At the RPBE//rev-vdW-DF2 level, the reaction Ti(CH3CH(CH3)O)4* → Ti(CH3CH(CH3)O)3* + CH3CH(CH3)O* on Si-terminated C54-TiSi2(111) precovered with 13.2 H per nm² (1.82 nm² cell) (remark: the layer has a lower arrangement that the search missed; the saddle has no imaginary mode on a rigid slab; the surface itself rearranges; the search may have missed a lower arrangement of the layer; may include a further rebuilding of the surface; it binds differently on the clean surface) shows an energy of the transition state less that on the clean surface, both relative to the gas of 0.33 eV.

At the TASK level, a V_O–H complex near the a-HfO$_{2}$/1L-MoS$_{2}$ interface (1.1 Å into the a-HfO$_{2}$ from interface 1) (remark: one site in one model; one charge is only metastable; the passivant doesn't stay bonded at the defect; includes a wider rearrangement of the stack; the same calculation in HSE06 missed its lab check) shows a transition level above valence band of monolayer MoS2 (+3/+2) of 5.84 eV, a transition level above valence band of monolayer MoS2 (+3/+1) of 2.30 eV and a transition level above valence band of monolayer MoS2 (+2/+1) of -1.24 eV.

At the binary-encounter-Bethe (BEB) theory on Hartree-Fock orbitals with an ωB97M-V threshold level, gaseous Co(CO)(NO)(NMe3) (name: carbonyl(nitrosyl)(trimethylamine)cobalt) (remark: not checked against measurements; its ionization threshold is unsure; spin-contaminated) shows a total electron-impact ionization cross section at 50 eV of 15.3 Å², a total electron-impact ionization cross section at 70 eV of 17.3 Å², a total electron-impact ionization cross section at 100 eV of 17.8 Å², a total electron-impact ionization cross section at 200 eV of 15.5 Å², a total electron-impact ionization cross section at 500 eV of 9.83 Å² and a total electron-impact ionization cross section at 1000 eV of 6.18 Å².

According to PBE0-D3(BJ) on r2SCAN+rVV10 geometries, one He atom in glassy La$_{2}$Si$_{2}$O$_{7}$ (at one cell's bottleneck, in a ring of 4 La and 4 O atoms, centred 1.65 Å from the nearest atom of the undisturbed glass, closest contact He to O 2.08 Å) (remark: not checked against measurements; a learned potential made the glass; bonds of the glass change) has a barrier to permeation (highest point of the easiest path through the glass, relative to the free gas) of 0.81 eV and a barrier to diffusion (highest point of the easiest path through the glass, relative to the lowest site) of 0.71 eV.